First-principles data

DFT-HSE06 run on zincblende GaAs, As_{i} center, charge 0, spin 1/2, about Cs symmetry, nucleus: As with 4 Ga at 2.43 to 2.48 Å, 4.63 Å from the atom with the most spin, mean of 2 alike (remark: the isotropic part lacks core polarization; in a test radical the isotropic part was over 25% off the all-electron value) finished: ⁷⁵As isotropic hyperfine coupling constant a_iso = 114 MHz, ⁷⁵As anisotropic hyperfine constant b (A∥ = a + 2b) = 11.8 MHz